Simulation summary

[PBEsol] CaLi2Si [Pm-3m] (remark: doubtful: it includes the strain energy of another functional's geometry): ΔH_f = -0.1 eV/atom
[r2SCAN] AlIn2N3 [P-3m1] (remark: doubtful: it includes the strain energy of another functional's geometry): ΔH_f = -0.3 eV/atom
[r²SCAN+D3(BJ)] PtTiS4 [P2/m]: ΔH_f = -1.0 eV/atom
[optB88-vdW] MoAs [P63/mmc]: ΔH_f = -0.2 eV/atom
[r2SCAN] BeCdSeTe [R3m] (remark: doubtful: it includes the strain energy of another functional's geometry): ΔH_f = -0.2 eV/atom
[PET-MAD-S 1.6 (machine-learned potential)] GaAl2In3Sb3As3 [Cm]: ΔH_f = -0.3 eV/atom
[PET-OMAD-S (machine-learned potential)] zirconium monochloride (ZrCl) [F-43m] (remark: doubtful: it includes the strain energy of another functional's geometry): ΔH_f = -0.4 eV/atom; vs lab value: ZrCl (R-3m): formation enthalpy -63 kcal/mol (single crystal, 298.15 K)
[vdW-DF2] VKTe2 [R3m] (remark: doubtful: it includes the strain energy of another functional's geometry): ΔH_f = -0.6 eV/atom
[PBE] Sn4Co8Tm3 [P6_3mc]: ΔH_f = -0.3 eV/atom
[LDA] B1 indium monoselenide: ΔH_f = -0.5 eV/atom; vs lab value: InSe (phase not stated): formation enthalpy -118 kJ/mol (powder, 298.15 K, uncertainty 13 kJ/mol, auxiliary data not documented, oxygen combustion calorimetry)
[PBEsol] W3Co8Al [R3m] (remark: doubtful: it includes the strain energy of another functional's geometry): ΔH_f = 0.0 eV/atom
[PBEsol] Zn4CdMgO6 [P2/m]: ΔH_f = -1.5 eV/atom